mercuric molybdate (HgMoO4) in C2/c, (001) facet | r²SCAN | surface energy 0.45 J/m2
gold(II) sulfate (AuSO4) in Pbca | HSE06+D3 | theoretical least direct gap 3.26 eV | theoretical band gap with spin-orbit coupling 3.25 eV | density 5.55 g/cm³ | energy above competing phases -84 meV/atom
CsCuZnAl4Ge4S12 in I-4 | r2SCAN+rVV10 | volume 22.4 Å³/atom
Hf2Ru5Ga2 in Cmcm, (191) facet | r²SCAN | work function 4.43 eV
AcAsSe in Pnma | r²SCAN | shear modulus 34 GPa | Young's modulus 87 GPa
Ra3Ge4Se in I4/mcm | r2SCANh | theoretical least direct gap 1.35 eV | theoretical band gap with spin-orbit coupling 1.36 eV | density 6.41 g/cm³ | energy above competing phases -19 meV/atom
Sc3HfN in P3m1, (01-13) facet | r²SCAN | surface energy 1.48 J/m2
thallous sulfide (Tl2S) in Fd-3m | HSE | theoretical band gap 0.74 eV; vs measured: Tl2S (R-3): band gap = 1.2 eV
ZnAl2SiN4 in Pmn21 | HSE | volume 10.3 Å³/atom
Li2BaHfS4 in I-42m | r2SCAN+rVV10 | density 4.02 g/cm³ | energy above competing phases 87 meV/atom | cohesive energy 4.90 eV/atom
Ir6Ge2B in P-62m | r²SCAN | density 18.01 g/cm³ | energy above competing phases 269 meV/atom | cohesive energy 6.25 eV/atom | states at Fermi level 0.75 per eV per atom
bismuth antimonate (BiSbO4) in P-1, put: donor, on: anion, density: saturated, kelvin: 300, level: hse06-edges | py-sc-fermi, on r2SCAN's energies with HSE06's band edges | log10 of the free electrons per cm³ at 300 K 9.1 | log10 of the dissolved donor atoms per cm³ 18.1 | Fermi level at 300 K, below the conduction-band bottom 0.64 eV
Be3Ge2SiAs6 in Fdd2 | r2SCAN+rVV10 | theoretical band gap 1.00 eV
silicon(IV) selenide (SiSe2) in I-42d, (110) facet | r²SCAN | ionization energy 6.46 eV
AcNiIrInGa in P4/nmm, (001) surface | r²SCAN | adsorption energy of whole CH4 in r2SCAN -0.18 eV
RhCu3H in P3m1 | r²SCAN | shear modulus 53 GPa | Young's modulus 144 GPa
Al3SiCN3 in Cmc21, interstitial Co | the study of a defect (r2SCAN, against HSE06's band edges) | defect's formation energy in mid-gap, under the growth that favours it 5.41 eV | mid-gap cost of interstitial Co from its element 5.05 eV
MgPdAl6V8O32 in R3, (0001) facet | r2SCAN+rVV10 | semilocal ionisation energy 9.20 eV | semilocal electron affinity 7.29 eV
Ba2NdN2 in R-3m | r2SCAN+rVV10 | density 5.66 g/cm³ | energy above competing phases 40 meV/atom | states at Fermi level 0.40 per eV per atom
RbLi2Bi3Se6 in C2/m, (001) surface | band alignment in G0W0 (on r2SCAN's bands) (remark: about 2.1 eV more on a face of like energy) | ionisation energy by G0W0 3.12 eV | electron affinity by G0W0 1.17 eV
Ti9O2N8 in C2/m | r²SCAN | volume 9.9 Å³/atom
B8 magnesia | r2SCAN+U | density 3.55 g/cm³; vs measured: MgO (periclase, Fm-3m): density = 3.6 g/cm³ (specific gravity)
HfTiC in F-43m | r²SCAN | density 8.78 g/cm³ | energy above competing phases 39 meV/atom | cohesive energy 6.95 eV/atom | states at Fermi level 0.34 per eV per atom
RbCa2Cl5 in C2/m, (021) surface | r2SCAN+rVV10 | surface energy 0.19 J/m2
beryllium silicon nitride (BeSiN2) in P212121 | r²SCAN | formation energy -1.36 eV/atom
GaTiF6 in P-1 | HSE (remark: the magnetic order is undecided) | net magnetic moment 0.12 μB/atom
SrBi2O4 in C2/m, orbitals: Bi O Sr | r2SCAN+rVV10 | share of Sr d at the bottom of a free layer's empty states 2 %
Y2WN2 in P4/nmm | r²SCAN | bulk modulus 190 GPa
Fe4ZnC2 in Pnma | r²SCAN | shear modulus 75 GPa | Young's modulus 196 GPa
MgCd2O3 in Immm | r²SCAN | formation energy -1.76 eV/atom
Pt3Ge in Cmcm, (010) facet, slab: large | learned potential, on a structure that it relaxed and DFT didn't | adsorption energy of O by a learned potential, on a structure that it relaxed and DFT didn't 1.79 eV | adsorption energy of OH by a learned potential, on a structure that it relaxed and DFT didn't -0.32 eV | adsorption energy of O less that of OH by a learned potential, on a structure that it relaxed and DFT didn't 2.11 eV
NbO(AsO4) in Pnma, neutral vacancy on the O sublattice, under oxygen-rich conditions | r²SCAN | formation energy 2.03 eV